LaMgIr (P-62m, #189); r2SCAN; mean atoms-in-molecules (AIM) basin volume for La: 22.4 Å³; mean atoms-in-molecules (AIM) basin volume for Mg: 7.3 Å³; mean atoms-in-molecules (AIM) basin volume for Ir: 37.6 Å³
KNi$_{2}$In$_{9}$ (P6/mmm, #191); r2SCAN; real part of the dielectric constant at a wavelength of 633 nm: -14; optical dielectric constant (imaginary part, 633 nm): 27